We ran HSE12s on a film with its surfaces parallel to the (10$\bar{1}$0) planes of Y$_{6}$GaAs$_{2}$ (yttrium gallium arsenide) (around 14 Å in thickness, indices relative to the ordered structure's axes) and found that its electronic density of states near the Fermi level (within about 0.2 eV) is 0.832 states/eV per atom.